[DFT (r2SCAN)] K3Fe6Co18GeP14 (Cmm2, No. 35): E_f = -0.4 eV atom⁻¹